Computed values

Task: estimate the r2SCAN with HSE06 band edges result for Li on Hf's site in HfO2 in Pca21 (in the growth that favours it most).
Answer: defect formation energy at the valence band maximum (q = +2) 4.03 eV, defect formation energy at the valence band maximum (q = +1) 3.88 eV, defect formation energy at the valence band maximum (q = -1) 5.79 eV, defect formation energy at the valence band maximum (q = -2) 7.61 eV and defect formation energy at the valence band maximum (q = -3) 8.99 eV

Task: estimate the r2SCAN with HSE06 band edges result for an oxygen-on-nitrogen substitution (O_N) in B9 Mg1 N1 in #166 (at the chemical potential limit most favorable to the defect) (remark: further charges may be stable).
Answer: defect formation energy at the valence band maximum (q = +1) -0.70 eV and defect formation energy at the valence band maximum (q = 0) 1.64 eV

Task: estimate the r2SCAN with HSE06 band edges result for the scandium self-interstitial (Scᵢ) in N6 Sc5 Y1 in #12 (at the chemical potential limit most favorable to the defect) (remark: further charges may be stable).
Answer: defect formation energy at the valence band maximum (q = +3) 2.12 eV and defect formation energy at the valence band maximum (q = +2) 3.07 eV

Task: estimate the r2SCAN with HSE06 band edges result for a chromium-on-lanthanum substitution (Cr_La) in La2 O4 Sr1 in #227 (at the chemical potential limit most favorable to the defect).
Answer: defect formation energy at the valence band maximum (q = +1) -0.08 eV

Task: estimate the r2SCAN with HSE06 band edges result for the oxygen self-interstitial (Oᵢ) in I6 Li2 O18 Pt1 in #143 (in equilibrium with the competing phases the host would decompose into).
Answer: defect formation energy at the valence band maximum (q = +2) -0.95 eV and defect formation energy at the valence band maximum (q = +1) 0.49 eV

Q: What does r2SCAN with HSE06 band edges give for V on Ti's site in Sm2Ti2O5S2 in I4/mmm (in the growth that favours it most)?
A: The defect formation energy at the valence band maximum (q = +1) is -0.15 eV.

Q: What does r2SCAN with HSE06 band edges give for the nitrogen self-interstitial (Nᵢ) in Ba1 N2 Si1 in #64 (at the chemical potential limit most favorable to the defect)?
A: The defect formation energy at the valence band maximum (q = -3) is 11.46 eV.

Task: estimate the r2SCAN with HSE06 band edges result for a cesium vacancy (V_Cs) in β-Cs₂I₄O₁₁ (Wyckoff 4e, x = 0.12, y = 0.25, z = 0.06, equilibrated with the competing phases the compound would decompose into).
Answer: defect formation energy at the valence band maximum (q = 0) 1.49 eV

Task: estimate the r2SCAN with HSE06 band edges result for Cl on O's site in Sr4Bi2O9 in P21/c (site 4e at 0.46 0.03 0.69, in equilibrium with the phases into which the crystal would decompose) (remark: further charges may be stable).
Answer: defect formation energy at the valence band maximum (q = +1) 0.02 eV

Task: estimate the r2SCAN with HSE06 band edges result for a silicon-on-aluminum substitution (Si_Al) in Al2 Mo1 O6 in #136 (at the chemical potential limit most favorable to the defect) (remark: further charges may be stable).
Answer: defect formation energy at the valence band maximum (q = 0) 0.04 eV

Task: estimate the r2SCAN with HSE06 band edges result for a niobium-on-zirconium substitution (Nb_Zr) in O9 Pb3 Ti2 Zr1 in #8 (at the chemical potential limit most favorable to the defect) (remark: further charges may be stable).
Answer: defect formation energy at the valence band maximum (q = +1) -2.13 eV and defect formation energy at the valence band maximum (q = 0) 0.70 eV

Task: estimate the r2SCAN with HSE06 band edges result for the magnesium self-interstitial (Mgᵢ) in Li2 Mg1 Si1 in #215 (at the chemical potential limit most favorable to the defect) (remark: further charges may be stable).
Answer: defect formation energy at the valence band maximum (q = +2) 2.03 eV

Task: estimate the r2SCAN with HSE06 band edges result for a vanadium-on-gallium antisite in Ga1 O4 V1 in #63 (at the chemical potential limit most favorable to the defect).
Answer: defect formation energy at the valence band maximum (q = 0) 0.28 eV

Q: What does r2SCAN with HSE06 band edges give for a fluorine-on-phosphorus antisite (F_P) in Ba1 F1 P1 Zn1 in #129 (at the chemical potential limit most favorable to the defect) (remark: further charges may be stable)?
A: The defect formation energy at the valence band maximum (q = +2) is 0.53 eV and the defect formation energy at the valence band maximum (q = +1) is 1.31 eV.

Task: estimate the r2SCAN with HSE06 band edges result for an yttrium-on-barium substitution (Y_Ba) in Ba1 In2 La2 O7 in #136 (at the chemical potential limit most favorable to the defect).
Answer: defect formation energy at the valence band maximum (q = +1) -1.03 eV and defect formation energy at the valence band maximum (q = -1) 6.62 eV

Task: estimate the r2SCAN+rVV10 with HSE06 band edges result for Sb on Mo's site in 2H-MoS2 in P63/mmc (in the growth that favours it most) (remark: further charges may be stable).
Answer: defect formation energy at the valence band maximum (q = 0) 3.58 eV, defect formation energy at the valence band maximum (q = -1) 3.91 eV and defect formation energy at the valence band maximum (q = -2) 5.40 eV

Q: What does r2SCAN with HSE06 band edges give for an aluminum-on-germanium substitution (Al_Ge) in Ge1 O4 Sr2 in #70 (at the chemical potential limit most favorable to the defect)?
A: The defect formation energy at the valence band maximum (q = 0) is 1.18 eV and the defect formation energy at the valence band maximum (q = -1) is 3.16 eV.

Q: What does r2SCAN with HSE06 band edges give for Ti on Y's site in orthorhombic Y2TiO5 in Pnma (site 4c at 0.14 0.25 0.56, in the growth that favours it most)?
A: The defect formation energy at the valence band maximum (q = -1) is 5.92 eV.

Task: estimate the r2SCAN with HSE06 band edges result for interstitial Bi in Ag3BiO3 in I41 (in equilibrium with the phases into which the crystal would decompose) (remark: further charges may be stable).
Answer: defect formation energy at the valence band maximum (q = +3) 0.35 eV

Q: What does r2SCAN with HSE06 band edges give for the nitrogen self-interstitial (Nᵢ) in ordered In₀.₅Al₀.₅N in #26 (in equilibrium with the competing phases the host would decompose into) (remark: further charges may be stable)?
A: The defect formation energy at the valence band maximum (q = +3) is 1.08 eV.

Task: estimate the r2SCAN with HSE06 band edges result for a fluorine-on-oxygen substitution (F_O) in NiAs-type BaO in #194 (at the chemical potential limit most favorable to the defect) (remark: further charges may be stable).
Answer: defect formation energy at the valence band maximum (q = 0) 0.71 eV

Task: estimate the r2SCAN with HSE06 band edges result for a cobalt-on-magnesium substitution (Co_Mg) in Ge1 Mg1 O6 Te1 in #163 (in equilibrium with the competing phases the host would decompose into).
Answer: defect formation energy at the valence band maximum (q = +3) -1.77 eV, defect formation energy at the valence band maximum (q = +2) -1.75 eV, defect formation energy at the valence band maximum (q = +1) -1.13 eV and defect formation energy at the valence band maximum (q = 0) 0.65 eV

Q: What does r2SCAN with HSE06 band edges give for the zinc self-interstitial (Znᵢ) in ordered Mg₀.₇₅Zn₀.₂₅O in #123 (at the chemical potential limit most favorable to the defect) (remark: further charges may be stable)?
A: The defect formation energy at the valence band maximum (q = +2) is 0.67 eV.

Q: What does r2SCAN with HSE06 band edges give for interstitial Au in Au2(Se2O5)(SeO3)2 in C2/c (in equilibrium with the phases into which the crystal would decompose) (remark: further charges may be stable)?
A: The defect formation energy at the valence band maximum (q = +1) is -0.09 eV.